Task: estimate the HSE06 on r²SCAN geometries result for an O atom (bonded to 2 In and 1 Ga; 3.10 Å from the defect) at an O vacancy holding two H (charge 0; as two H on metals; the missing O was bonded to 3 Ga; nearest metals Ga at 1.6 Å, Ga at 2.1 Å, Ga at 2.8 Å, Ga at 2.9 Å and Zn at 3.3 Å) in amorphous InGaZnO4 cooled from the melt at 3 K/ps (remark: such values missed their lab check; a learned potential made the glass; includes a lasting rearrangement of the glass).
Answer: C_Q (e²qQ/h) of ¹⁷O -5.54 MHz

Q: What does r²SCAN give for an O atom (bonded to 1 In, 1 Ga and 2 Zn; 3.91 Å from the defect) at an O vacancy (charge 0; the missing O was bonded to 2 In, 1 Ga and 1 Zn; nearest metals Ga at 1.5 Å, In at 1.9 Å, Zn at 2.0 Å, In at 2.6 Å and Ga at 3.0 Å) in amorphous In-Ga-Zn oxide (In:Ga:Zn = 3:1:2) (remark: such values missed their lab check; a learned potential made the glass)?
A: The C_Q (e²qQ/h) of ¹⁷O is 3.52 MHz and the EFG tensor asymmetry is 0.34.

Task: estimate the LAK on r²SCAN geometries result for an O atom (bonded to 1 In and 2 Zn; 3.31 Å from the defect) at an O vacancy (charge +2; the missing O was bonded to 1 In and 3 Zn; nearest metals Zn at 2.0 Å, Zn at 2.2 Å, Zn at 2.5 Å, In at 2.6 Å and Zn at 3.4 Å) in amorphous indium zinc oxide with an atomic In:Zn ratio of 1:1 (remark: such values missed their lab check; a learned potential made the glass).
Answer: C_Q (e²qQ/h) of ¹⁷O 4.73 MHz

Task: estimate the LAK on r²SCAN geometries result for an O atom (bonded to 2 In and 1 Ga at 1.84 to 2.15 Å) (the lower in coupling of 2 such) in amorphous phase of In-Ga-Zn-O with 3:1:1 cation stoichiometry (pristine, quenched model 2) (remark: such values missed their lab check; a learned potential made the glass).
Answer: C_Q (e²qQ/h) of ¹⁷O -3.34 MHz

Q: What does r²SCAN with semicore states give for an O atom (bonded to 1 Ga and 2 Zn at 1.81 to 1.92 Å) in amorphous gallium zinc oxide with an atomic Ga:Zn ratio of 1:2 (pristine, quenched model 2) (remark: such values missed their lab check; a learned potential made the glass)?
A: The C_Q (e²qQ/h) of ¹⁷O is 5.17 MHz.

Task: estimate the LAK on r²SCAN geometries result for an O atom (bonded to 1 In and 2 Ga; 3.38 Å from the defect) at interstitial H (charge +1; as a hydroxyl; nearest metals Ga at 2.5 Å, Ga at 2.6 Å, In at 2.7 Å, In at 3.0 Å and In at 3.0 Å) in amorphous indium gallium oxide with an atomic In:Ga ratio of 1:1 (remark: such values missed their lab check; a learned potential made the glass).
Answer: C_Q (e²qQ/h) of ¹⁷O 4.56 MHz

Q: What does LAK on r²SCAN geometries give for an O atom (bonded to 1 In, 2 Ga and 1 Zn at 1.87 to 2.22 Å) in amorphous In-Ga-Zn oxide (In:Ga:Zn = 2:2:1) (defect-free, quenched sample 5) (remark: such values missed their lab check; a learned potential made the glass)?
A: The C_Q (e²qQ/h) of ¹⁷O is -1.93 MHz.

Task: estimate the HSE06 on r²SCAN geometries result for an O atom (bonded to 1 In and 2 Ga; 3.07 Å from the defect) at interstitial H (charge -1; as a hydroxyl; nearest metals Ga at 2.4 Å, In at 2.7 Å, In at 2.8 Å, Ga at 3.1 Å and Zn at 3.4 Å) in amorphous In-Ga-Zn oxide (In:Ga:Zn = 1:3:2) (remark: such values missed their lab check; a learned potential made the glass; metals trap two of the electrons, and in HSE06 such forms are almost never as stable as charge +1).
Answer: C_Q (e²qQ/h) of ¹⁷O 5.71 MHz

Task: estimate the r²SCAN result for an O atom (bonded to 2 In and 1 Zn; to 3 In and 1 Zn without the defect; 3.18 Å from the defect) at an O vacancy holding one H (charge +1; as H on metal; the missing O was bonded to 3 In and 1 Zn; nearest metals Zn at 2.1 Å, In at 2.1 Å, In at 2.6 Å, In at 3.1 Å and In at 3.2 Å) in amorphous indium zinc oxide with an atomic In:Zn ratio of 1:2 (remark: such values missed their lab check; a learned potential made the glass).
Answer: C_Q (e²qQ/h) of ¹⁷O 4.42 MHz and EFG tensor asymmetry 0.06

Q: What does LAK on r²SCAN geometries give for an O atom (bonded to 3 Ga; 2.99 Å from the defect) at an O vacancy holding one H (charge +1; as H on metal; the missing O was bonded to 3 Ga; nearest metals Ga at 1.8 Å, Ga at 1.8 Å, Ga at 2.6 Å, Ga at 3.1 Å and Ga at 3.4 Å) in Ga2O3 in the amorphous state (remark: such values missed their lab check; a learned potential made the glass)?
A: The C_Q (e²qQ/h) of ¹⁷O is 5.25 MHz.

Q: What does r²SCAN with semicore states give for an O atom (bonded to 3 In at 1.99 to 2.11 Å) in In2O3 in the amorphous state (pristine, quenched model 3) (remark: such values missed their lab check; a learned potential made the glass)?
A: The C_Q (e²qQ/h) of ¹⁷O is 5.04 MHz.

Q: What does r²SCAN with semicore states give for an O atom (bonded to 1 In, 2 Ga and 1 Zn at 1.85 to 2.33 Å) in amorphous In-Ga-Zn oxide (In:Ga:Zn = 1:1:2) (defect-free, quenched sample 3) (remark: such values missed their lab check; a learned potential made the glass)?
A: The C_Q (e²qQ/h) of ¹⁷O is 3.36 MHz.

Q: What does HSE06 on r²SCAN geometries give for an O atom (bonded to 1 In and 2 Zn; 3.03 Å from the defect) at an O vacancy (charge +2; the missing O was bonded to 3 In and 1 Zn; nearest metals In at 2.4 Å, In at 2.5 Å, Zn at 2.7 Å, In at 2.9 Å and Zn at 3.1 Å) in amorphous In-Ga-Zn oxide (In:Ga:Zn = 5:1:6) (remark: such values missed their lab check; a learned potential made the glass; the sign means little, as η is near 1)?
A: The C_Q (e²qQ/h) of ¹⁷O is -3.86 MHz.

Task: estimate the r²SCAN result for an O atom (bonded to 3 In and 1 Zn; 3.26 Å from the defect) at an O vacancy holding one H (charge +1; as H on metal; the missing O was bonded to 3 In and 1 Zn; nearest metals Zn at 1.9 Å, In at 2.2 Å, In at 2.4 Å, In at 2.6 Å and In at 3.5 Å) in amorphous phase of In-Ga-Zn-O with 2:1:1 cation stoichiometry (remark: such values missed their lab check; a learned potential made the glass).
Answer: C_Q (e²qQ/h) of ¹⁷O -3.20 MHz and EFG tensor asymmetry 0.80

Q: What does r²SCAN give for an O atom (bonded to 3 In at 2.03 to 2.18 Å) in amorphous In-Ga-Zn oxide (In:Ga:Zn = 10:1:1) (defect-free, quenched sample 3) (remark: such values missed their lab check; a learned potential made the glass)?
A: The C_Q (e²qQ/h) of ¹⁷O is 4.11 MHz and the EFG tensor asymmetry is 0.52.

Q: What does LAK on r²SCAN geometries give for an O atom (bonded to 2 In and 1 Ga; to 2 In, 1 Ga and 1 Zn without the defect; 2.34 Å from the defect) at an O vacancy holding one H (charge -1; as H on metal; the missing O was bonded to 2 In, 1 Ga and 1 Zn; nearest metals Zn at 1.9 Å, In at 2.0 Å, In at 2.5 Å, Ga at 2.6 Å and Zn at 3.2 Å) in amorphous phase of In-Ga-Zn-O with 2:1:2 cation stoichiometry (remark: such values missed their lab check; a learned potential made the glass; metals trap two of the electrons, and in HSE06 such forms are almost never as stable as charge +1)?
A: The C_Q (e²qQ/h) of ¹⁷O is 4.23 MHz.

Q: What does LAK on r²SCAN geometries give for an O atom (bonded to 1 In, 1 Ga and 1 Zn; to 1 In, 1 Ga and 2 Zn without the defect; 2.99 Å from the defect) at interstitial H (charge -1; as a hydroxyl; nearest metals Zn at 2.4 Å, Zn at 2.5 Å, In at 2.5 Å, In at 2.9 Å and In at 3.3 Å) in amorphous In-Ga-Zn oxide (In:Ga:Zn = 5:1:3) (remark: such values missed their lab check; a learned potential made the glass; it may ionize in a larger cell; metals trap two of the electrons, and in HSE06 such forms are almost never as stable as charge +1; includes a lasting rearrangement of the glass)?
A: The C_Q (e²qQ/h) of ¹⁷O is 5.48 MHz.